{"formula": "cubic dysprosium oxide", "case": "P interstitial defect", "xc": "DD-RSH-CAM", "remark": "a lower state may be missing; this method missed its lab check", "highest stable charge [e]": 5, "lowest stable charge [e]": -3}
{"formula": "B1 magnesium oxide", "case": "Gd at the Mg position", "xc": "HSE06", "remark": "a lower state may be missing; a further charge may be stable; this method missed its lab check", "highest stable charge [e]": 1, "lowest stable charge [e]": 0.00}
{"formula": "sinoite (disilicon dinitride oxide)", "case": "Ir at the Si position", "xc": "r²SCAN with HSE06 band edges", "remark": "a charge may not be stable; the carriers may be the host's own", "highest stable charge [e]": 2}
{"formula": "cubic aluminum arsenide", "case": "Ta interstitial defect", "xc": "HSE06", "remark": "a lower state may be missing; this method missed its lab check", "highest stable charge [e]": 2, "lowest stable charge [e]": 0.00}
{"formula": "cubic boron phosphide", "case": "H interstitial defect", "xc": "DD-RSH-CAM", "remark": "not checked against measurements", "highest stable charge [e]": 1, "lowest stable charge [e]": -1}
{"formula": "indium gallium zinc oxide", "sg": "R3m", "case": "vanadium at the Zn position", "xc": "HSE06", "remark": "a further charge may be stable; this method missed its lab check", "highest stable charge [e]": 3, "lowest stable charge [e]": 0.00}
{"formula": "tetragonal lead titanate", "case": "H at the O position, Wyckoff 1b site, 1-fold coordinated by Ti, mean neighbour distance 1.76 Å", "xc": "r²SCAN with HSE06 band edges", "remark": "a further charge may be stable; this method missed its lab check", "highest stable charge [e]": 1, "lowest stable charge [e]": 0.00}
{"formula": "w-indium nitride", "case": "W at the In position", "xc": "r²SCAN with HSE06 band edges", "remark": "a further charge may be stable; this method missed its lab check", "highest stable charge [e]": 3, "lowest stable charge [e]": 0.00}
{"formula": "rhombohedral barium titanate", "sg": "R3m", "case": "Ga at the Ti position", "xc": "DD-RSH-CAM", "remark": "the carriers may be the host's own; a charge may not be stable; this method missed its lab check", "highest stable charge [e]": 1}
{"formula": "zinc-blende ZnS", "sg": "F-43m", "case": "Sb at the S position", "xc": "DD-RSH-CAM", "remark": "a further charge may be stable; this method missed its lab check", "highest stable charge [e]": 3, "lowest stable charge [e]": -1}
{"formula": "wurtzite aluminum nitride", "sg": "P6_3mc", "case": "Sb at the Al position", "xc": "HSE06", "remark": "a further charge may be stable", "highest stable charge [e]": 2, "lowest stable charge [e]": -2}
{"formula": "ZnTe", "sg": "F-43m", "case": "interstitial C", "xc": "DD-RSH-CAM", "remark": "a lower state may be missing; a charge may not be stable; this method missed its lab check", "highest stable charge [e]": 2}
{"formula": "Te_Ga in free-standing monolayer GaTe", "xc": "HSE06", "highest stable charge [e]": 1, "lowest stable charge [e]": -1}
{"formula": "Te-site F in free-standing 2H-MoTe2 single layer", "xc": "dielectric-dependent range-separated hybrid r²SCAN", "highest stable charge [e]": 1, "lowest stable charge [e]": -1}
{"formula": "diamond-cubic germanium", "sg": "Fd-3m", "case": "substitutional O", "xc": "r²SCAN with HSE06 band edges", "remark": "a further charge may be stable; this method missed its lab check", "highest stable charge [e]": 0.00}
{"formula": "3C-silicon carbide", "case": "Na interstitial defect", "xc": "r²SCAN with HSE06 band edges", "remark": "a lower state may be missing", "highest stable charge [e]": 1, "lowest stable charge [e]": 0.00}
{"formula": "ZB gallium arsenide", "case": "Ti interstitial defect", "xc": "r²SCAN with HSE06 band edges", "remark": "a lower state may be missing; a further charge may be stable", "highest stable charge [e]": 2, "lowest stable charge [e]": 0.00}
{"formula": "GaAl7N8", "sg": "Cm", "case": "O on N's site, an ordered alloy, on the 4b site with 3 Al + 1 Ga neighbours at a mean 1.90 Å", "xc": "HSE06", "remark": "a lower state may be missing; this method missed its lab check", "highest stable charge [e]": 1, "lowest stable charge [e]": -1}
{"formula": "monoclinic gallium oxide", "case": "Pt at the Ga position, Wyckoff position 4i, 6-fold coordinated by O, average bond length 2.00 Å", "xc": "r²SCAN with HSE06 band edges", "remark": "a further charge may be stable; the carriers may be the host's own; a charge may not be stable", "highest stable charge [e]": 2}
{"formula": "tetragonal zirconia", "case": "As at the O position", "xc": "DD-RSH-CAM", "remark": "this method missed its lab check", "highest stable charge [e]": 7, "lowest stable charge [e]": -1}
{"formula": "wurtzite CdS", "sg": "P63mc", "case": "Sn on Cd's site", "xc": "r²SCAN+rVV10 with HSE06 band edges", "remark": "a further charge may be stable", "highest stable charge [e]": 2, "lowest stable charge [e]": 0.00}
{"formula": "HZO", "sg": "P-1", "case": "Gd at the Zr position, alloy with an ordered atomic arrangement", "xc": "HSE06", "remark": "not checked against measurements", "highest stable charge [e]": 1, "lowest stable charge [e]": -1}
{"formula": "Al3GaP4", "sg": "P-43m", "case": "Mo at the Al position, alloy with an ordered atomic arrangement", "xc": "DD-RSH-CAM", "highest stable charge [e]": 1, "lowest stable charge [e]": -1}
{"formula": "CuAu-I AlGaAs2", "case": "Ba at the Ga position, alloy with an ordered atomic arrangement", "xc": "HSE06", "remark": "a further charge may be stable; not checked against measurements", "highest stable charge [e]": 0.00, "lowest stable charge [e]": -1}